Simulation summary

At the DFT-PBEsol level, c-boron nitride ([110] axis strained uniaxially by +1.5%) shows a strain energy E_s of 3.542 meV atom⁻¹ and an axial stress under uniaxial loading (tensile positive) of 12.90 GPa.
According to DFT-PBE, InAlP2 (P-4m2, tetragonal) ([100] axis strained uniaxially by -1.2%) has a strain energy E_s of 1.106 meV atom⁻¹ and an axial stress under uniaxial loading (tensile positive) of -1.254 GPa.
According to MACE-MPA-0 (machine-learned potential), LiAlSi (F-43m, cubic) ((110) in-plane biaxial strain of +2%) has a strain energy E_s of 5.409 meV atom⁻¹ and an average in-plane stress (σ_xx + σ_yy)/2 (tensile > 0) of 2.430 GPa.
At the rigid-ion Morse (force field) level, MgZnO2 (P-4m2, tetragonal) ((100) in-plane biaxial strain of -1.6%) shows a strain energy E_s of 3.729 meV atom⁻¹ and an average in-plane stress (σ_xx + σ_yy)/2 (tensile > 0) of -3.078 GPa.